r²SCAN predicts that Fe$_{3}$PtNi$_{3}$ in R3m, No. 160 has a DOS within ~0.2 eV of E$_{F}$ of 0.851 states/eV per atom, a DOS spin polarization near E$_{F}$ of -67.48 % and a largest atomic spin magnetic moment of 3.038 Bohr magnetons.
GGA-PBEsol gives Ga4AlPAs4 in Cm (+2.25% biaxial strain in the (001) plane) a maximum first-shell Al–neighbour separation r$_{max}$ of 2.480 Å and a lattice strain Δd/d$_{0}$ of the (001) planes of -1.636 %.
BLYP gives InScAlN$_{3}$ in P3m1, No. 156 a hole effective mass m$_{h}$* harmonically averaged over directions of 0.776 m₀.
GGA-PBE gives HfZrNiP in P2$_{1}$/m, No. 11 a volume per atom of 16.5 Å^3/atom.
GGA-PBEsol gives TaNbMo$_{2}$P$_{4}$ in Amm2, No. 38 ((001) biaxial strain, ε = -1.5%) a DOS within ~0.2 eV of E$_{F}$ of 0.444 states/eV per atom.
PET-OMat-S (machine-learned potential) gives CsCrP2Se7 in C2 (at 1 GPa) a volume per atom of 29.2 Å^3/atom.
When BaTiO3 (P4mm) is measured, the band gap is 3.2 eV (tetragonal). HSE predicts that tetragonal BTO in P4mm, No. 99 has a calculated electronic band gap of 3.15 eV.
GGA-PBE gives Ba$_{2}$ZrTiO$_{6}$ in Fm$\bar{3}$m, No. 225 (P = 15 GPa) a volume per atom of 13.0 Å^3/atom.
LDA predicts that NbCoCu in Imma, No. 74 has a total magnetic moment per atom of 0.00 μ_B/atom.
MACE-MPA-0 (machine-learned potential) gives NaLuBiI in P4/mmm, No. 123 a c$_{44}$ of 13.07 GPa, a Poisson's ratio (Voigt–Reuss–Hill average) of 0.273, an aggregate compressional wave velocity V$_{P}$ of 2.925 km/s, a polycrystalline transverse sound velocity of 1.636 km/s and a Θ$_{D}$ (elastic) of 171.5 K.
r²SCAN gives ordered InP$_{0.5}$As$_{0.5}$ in P$\bar{4}$m2, No. 115 (+2.25% axial strain in the [001] direction) a strain-induced change in total energy of 2.528 meV/atom and a tension-positive uniaxial stress of 1.335 GPa.
GGA-PBEsol predicts that K$_{2}$TeCl$_{3}$Br$_{3}$ in R3m, No. 160 (remark: without LO-TO splitting) has a maximum zone-center phonon frequency (no LO-TO splitting) of 261 1/cm.
WC gives CoAl$_{3}$Cu$_{2}$ in P4mm, No. 99 (P = 1.5 GPa) a DOS within ~0.2 eV of E$_{F}$ of 0.482 states/eV per atom.
rSCAN predicts that ordered W$_{0.5}$Mo$_{0.5}$O$_{2}$ in Cmmm, No. 65 has a calculated electronic band gap of 0.00 eV.
PET-MAD-S 1.6 (machine-learned potential) gives germania in C222$_{1}$, No. 20 ((001) biaxial strain, ε = -2%) a strain-induced change in total energy of 2.843 meV/atom and a ⟨σ$_{∥}$⟩ (tension positive) of -1.429 GPa.
vdW-DF-cx predicts that HfW$_{2}$N$_{3}$ in P$\bar{3}$m1, No. 164 (same cell size and shape as HfTi$_{2}$N$_{3}$) has a DOS within ~0.2 eV of E$_{F}$ of 0.407 states/eV per atom.